DFT (PBEsol) gives a 2D sheet of ordered Hf0.5Zr0.5S2 an electron affinity of 5.31 eV.

WC gives a 2D sheet of zinc chloride (ZnCl2) an electron affinity of 3.15 eV.

r2SCAN meta-GGA gives a 2D sheet of MoSSe (remark: doubtful) an electron affinity of 3.68 eV.

DFT-LDA gives a sheet of GaTe (+1.5% biaxial strain in its plane) an electron affinity of 4.04 eV.

PW91 gives a sheet of PtO2 (+1.6% biaxial strain in its plane) an electron affinity of 5.69 eV.

DFT (PBE) predicts that a 2D sheet of BiSbSeTe2 (biaxial strain ε_∥ = +0.5%) (remark: doubtful) has an electron affinity of 4.39 eV.

rSCAN predicts that a 2D sheet of arsenic tritelluride (As2Te3) has an electron affinity of 3.71 eV.

HSE06@PBE predicts that a 2D sheet of yttrium(III) selenide (Y2Se3) has an electron affinity of 4.20 eV.